| formula | space group | system | theory | remark | result |
|---|---|---|---|---|---|
| low quartz (SiO2) | - | As_Si-v_Si associate, charge 0, spin 1/2, about C1 symmetry, nucleus: O with 1 O at 1.33 Å, part of the defect and with the most spin | DD-PBE0 on HSE06 geometries | - | isotropic ¹⁷O hyperfine constant A_iso -63.2 MHz; ¹⁷O anisotropic HFCC A_aniso (A∥ = A_iso + 2A_aniso) -128 MHz; C_Q(¹⁷O) 20.8 MHz; integrated spin magnetization in the atom's Voronoi volume 0.764 electrons |
| monoclinic HfO2 | - | Ni_Hf defect, charge -1, spin 1/2, about C1 symmetry, nucleus: O with 1 Ni at 2.02 Å and 3 Hf at 2.16 to 2.26 Å, 2.02 Å from the atom with the most spin | PBEsol on HSE06 geometries | the ground state is unsure | isotropic ¹⁷O hyperfine constant A_iso -4.87 MHz; ¹⁷O anisotropic HFCC A_aniso (A∥ = A_iso + 2A_aniso) 1.44 MHz; C_Q(¹⁷O) -3.92 MHz; integrated spin magnetization in the atom's Voronoi volume -0.007 electrons |
| corundum (Al2O3) | - | C_Al defect, charge +2, spin 1/2, about C1 symmetry, nucleus: O with 3 Al at 1.77 to 1.86 Å, 2.73 Å from the atom with the most spin | HSE06 hybrid DFT | - | isotropic ¹⁷O hyperfine constant A_iso -3.87 MHz; ¹⁷O anisotropic HFCC A_aniso (A∥ = A_iso + 2A_aniso) -3.84 MHz; C_Q(¹⁷O) 3.91 MHz; nuclear quadrupole coupling asymmetry η 0.25; integrated spin magnetization in the atom's Voronoi volume 0.020 electrons; N_s↑ − N_s↓ in the atom's PAW sphere 0.001 electrons |
| HfZrO4 | Pc | interstitial O, polar orthorhombic phase, Hf and Zr in alternate (001) planes, charge +1, spin 1/2, about C1 symmetry, nucleus: O with 1 O at 1.31 Å, 1 Hf at 2.14 Å and 1 Zr at 2.21 Å, part of the defect and with the most spin | r2SCAN on HSE06 geometries | this charge is never the stable one; in a test radical the isotropic part was over 25% off the all-electron value | isotropic ¹⁷O hyperfine constant A_iso -61.0 MHz; ¹⁷O anisotropic HFCC A_aniso (A∥ = A_iso + 2A_aniso) -80.9 MHz |
| InGaZnO4 | P2/m | Ga_Zn-N_O associate, Ga and Zn ordered in rows, charge +1, spin 1/2, on the O site with 2 Ga and 2 Zn at a mean 2.03 Å, about Cs symmetry, nucleus: O with 1 Ga at 1.91 Å and 3 In at 2.20 to 2.21 Å, 2.8 Å from the atom with the most spin | DD-PBE0 on HSE06 geometries | - | isotropic ¹⁷O hyperfine constant A_iso -6.97 MHz; ¹⁷O anisotropic HFCC A_aniso (A∥ = A_iso + 2A_aniso) -5.02 MHz; C_Q(¹⁷O) -1.35 MHz; integrated spin magnetization in the atom's Voronoi volume 0.027 electrons |